First-principles data

| Crystal | System | Theory | Remark | Valence band maximum below the vacuum level [eV] |
|---|---|---|---|---|
| Sn2GeSe6 | two-dimensional (2D) nanosheet | LDA | - | 5.95 |
| NbReS2Te2 | two-dimensional (2D) nanosheet, +2.4% biaxial strain in its plane | HSE | doubtful | 4.66 |
| MoSSe | sheet, +1.5% biaxial strain in its plane | HSE06@PBE | doubtful | 5.55 |
| ordered GaTe0.5Se0.5 | two-dimensional (2D) nanosheet | rev-vdW-DF2 | doubtful | 5.64 |